crystal & system & functional & remark & result \\
\hline
dried amorphous SiO2, with strained, exposed Si and 1.4 free OH per nm² & band of the bend of OH bonded to Si (one mode per cell) at the reacting site before the step O-H* + SiMe3(NMe2) → O-SiMe3* + HNMe2, 1.5 nm² cell & DFT-PBEsol & not checked against measurements; one small patch, and a learned potential made the glass & infrared intensity (per cell, field normal to the surface) 54 km/mol \\
OH/H-terminated Si(100)-(2×1) (one of each per dimer, all OH on the same side of the dimer row) & band of the Si-H stretch of SiH bonded to three Si (one mode per cell) at the reacting site before the step O-H* + O-HfCl3* → (O)2HfCl2* + HCl (earlier: HfCl4 binds at O-H and loses Cl as HCl), in-plane cell area of 1.2 nm² & DFT-PBEsol & not checked against measurements; rough, from few k-points & infrared intensity (per cell, summed over both in-plane directions) 8.0 km/mol \\
amorphous InGaZnO$_{4}$ surface with 6.9 OH groups per nm² & band of the bend of OH bonded to Al and In (the higher in wavenumber of 2 such; one mode per cell) at the reacting site before the step O-H* + O-AlCl2* → (O)2AlCl* + HCl (earlier: AlCl3 monomer binds at O-H and loses Cl as HCl), in-plane cell area of 1.2 nm² & rev-vdW-DF2 & not checked against measurements; one small patch, and a learned potential made the glass; other bonds also changed, which the equation doesn't show & infrared intensity (per cell, field normal to the surface) 6.6 km/mol \\
bare Ru(0001) & band of the C-C stretch of CH bonded to two C and Ru (mixed with the bend of CH bonded to two C and Ru; the 2nd highest in wavenumber of 5 such; 2 modes per cell) at the reacting site after the step RuCp2 → Ru(C5H5)* + C5H5*, 1.0 nm² cell & r2SCAN+rVV10 & not checked against measurements; the product may have lower forms & infrared intensity (per cell, field normal to the surface) 0.0 km/mol \\
β-Si3N4(0001) with 6.0 NH2 and 6.0 NH per nm² & band of the rock of NH2 bonded to Si (one mode per cell) at the reacting site before the step N-MoCl4* + NH3 → N-MoCl3(NH2)* + HCl (earlier: MoCl5 binds at N-H and loses Cl as HCl; one surface proton had also moved), 1.5 nm² cell & r2SCAN+rVV10 & not checked against measurements & infrared intensity (per cell, field normal to the surface) 7.1 km/mol \\
hydroxylated monoclinic HfO$_{2}$($\bar{1}$11) slab carrying 2.3 bridging and 2.3 terminal OH groups per square nanometer & band of the bend of OH bonded to two Hf (mixed with the symmetric Hf-O stretch of OH bonded to two Hf; the 6th highest in wavenumber of 6 such; one mode per cell) at the reacting site after the step O-H* + TaCl5 → O-TaCl4* + HCl, in-plane cell area of 1.3 nm² & DFT-PBEsol & not checked against measurements; the product may have lower forms; less sure, as it couples to atoms that were held; rough, from few k-points & infrared intensity (per cell, summed over both in-plane directions) 78 km/mol \\